First-principles data

- TDMAZ/Cu(100) (clean surface), coverage 0.99 per nm², intact: r2SCAN+rVV10 shortest Zr(adsorbate)-Cu(surface) bond length 2.90 Å, shortest N(adsorbate)-Cu(surface) bond length 2.08 Å, largest-magnitude change in Zr-N bond length on adsorption (signed) 0.122 Å, largest-magnitude change in C-N bond length on adsorption (signed) 0.024 Å